Simulation summary

## CuO₆PdTe (#15), at T = 600 K
r²SCAN results
median v_g (heat carriers, highest-κ direction): 2.5 km/s
median relaxation time of heat-carrying phonons along the highest-κ direction: 4.6 ps

## PtS₂ (platinum disulphide) (#186), at T = 300 K
r2SCAN+rVV10 results
median group speed of heat-carrying modes in the direction of poorest heat conduction: 0.66 km/s
median phonon lifetime (heat-carrying modes, minimum-κ direction): 81 ps

## NiPS3 (C2/m), at 600 K
r2SCAN+rVV10 results
median v_g (heat carriers, highest-κ direction): 3.3 km/s
median relaxation time of heat-carrying phonons along the highest-κ direction: 7.0 ps

## W2SeS3 (Pm), at 300 K
r2SCAN+rVV10 results
median group speed of heat-carrying modes in the direction of poorest heat conduction: 1.2 km/s
median phonon lifetime (heat-carrying modes, minimum-κ direction): 120 ps